compound	space group	theory	remark	formation energy from the elements [eV per atom]
Ca₃Ag₃AsP₂	P6̄2c	rVV10	doubtful: it includes the strain energy of another functional's geometry	-0.77
Ga₂S₂Te	I4/mmm	PET-OMat-S (machine-learned potential)	-	0.00